First-principles data

With DFT (r2SCAN), we obtain for the (0001) face of rhombohedral NiPd4Pt8Al (R-3m) a γ_surf of 1.53 J/m^2. Calculations on orthorhombic copper strontium tin selenide (Ama2) with the study of doping limits (r2SCAN+rVV10, against HSE06's band edges) yield a Fermi-level limit for hole doping, measured upward from the top of the valence band of -0.07 eV and an E_CBM − E_pin for n-type doping of 0.47 eV. Calculations on Mg2Ga2Te2S3 (P-3m1) with r2SCAN+rVV10 yield a magnetization M of 0.00 Bohr magnetons per atom. With DFT (r2SCAN), we obtain for cubic MgRuSb (F-43m) a shear modulus of elasticity of 35 GPa and a Young's modulus of 96 GPa. With DFT (r2SCAN), we obtain for hexagonal hafnium monosulfide (P6_3/mmc) a magnetization M of 0.00 Bohr magnetons per atom. With DFT (r2SCAN), we obtain for the (100) face of tetragonal TaVO4 (I4_1md) a r2SCAN E_ads(H2, molecular) of -0.22 eV. Calculations on a neutral Ba vacancy in Ba5Au6 (Cmmm) with DFT (r2SCAN) yield a vacancy-induced change in total magnetic moment of 0.00 Bohr magnetons. Calculations on cubic TiVC2 (Fd-3m) with DFT (r2SCAN) yield a V/N of 9.5 Å3/atom.